Computed values

With HSE03, we obtain for the (11-20) surface of RhSrO6At (space group P312, trigonal) (5.4 Å film) a computed band gap of 2.16 eV. Calculations on Nb2TeSe5 (space group Pm, monoclinic) with TM yield a computed band gap of 0.00 eV. With DFT-LDA, we obtain for intermetallic Mg3Y3Ir2Au (space group P-62m, hexagonal) a computed band gap of 0.00 eV. With rev-vdW-DF2, we obtain for rhodium(III) oxide(II) a computed band gap of 0.66 eV. Experiment gives Rh2O3 (I, R-3c) a band gap of 1.4 eV. Calculations on the (11-20) surface of intermetallic BaIrRhCu (space group R3m, rhombohedral) (4.3 Å film) with HSE06 hybrid DFT yield a computed band gap of 0.00 eV. With HSE06 hybrid DFT, we obtain for the (001) surface of TlSrO2Br (space group P2_1/m, monoclinic) (16.4 Å film) a computed band gap of 3.12 eV. With HSE06 hybrid DFT, we obtain for the (100) surface of CuYOSe (space group P4/nmm, tetragonal) (7.7 Å film) a computed band gap of 1.91 eV. Experiment gives bulk CuYOSe (P4/nmm) an optical gap of 2.58 eV (polycrystal, bulk). With DFT (PBEsol), we obtain for the (100) surface of strontium selenite (space group P2_1/m, monoclinic) (12.6 Å film) a computed band gap of 3.78 eV.